DFT results

formula & space group & functional & result \\
\hline
PdZnIn & Cmcm & r2SCAN+rVV10 & ρ$_{calc}$ 9.32 g/cm^3; formation energy with respect to competing phases 27 meV/atom; atomisation energy per atom 3.36 eV atom⁻¹; density of states at the Fermi energy 0.27 per eV per atom \\
CsSm2CuSe4 & Cmcm & r2SCAN+rVV10 & ρ$_{calc}$ 6.06 g/cm^3; formation energy with respect to competing phases -16 meV/atom \\